formula  symmetry  system  functional  remark  result
ZrAgSn2  P4/mmm  -  DFT-PBEsol  -  density of states within about 0.4 eV of the Fermi level 0.514 states/eV per atom
Mo3BaTe3  -  (0001) thin film, about 11 Å thick  DFT-PBEsol  -  density of states within about 0.2 eV of the Fermi level 0.587 states/eV per atom
PtPd3Ni4  C2/m  -  BEEF-vdW  -  density of states within about 0.4 eV of the Fermi level 1.468 states/eV per atom; largest spin moment on one atom 0.761 μB
Ta3Zn2N  P4132  (001) surface, 6.9 Å film  SevenNet-0 (machine-learned potential)  -  surface energy 2.2 J/m2
BaSr2InO  P4/mmm  neutral Sr vacancy, 30-atom cell  BLYP  -  density of states within about 0.4 eV of the Fermi level 0.695 states/eV per atom
AuZr8  I4/mmm, No. 139  -  PET-OMAD-S (machine-learned potential)  doubtful: it relaxed to a cell whose proportions differ from the given one's by over 8%  energy of formation -0.1 eV/atom
ZnCu2La3 (110)  P4/mmm, No. 123  7.7 Å film  PET-OMAD-S (machine-learned potential)  -  surface energy 0.7 J/m2
TaOBr2I  C2/m  -  rev-vdW-DF2  -  energy of formation -1.6 eV/atom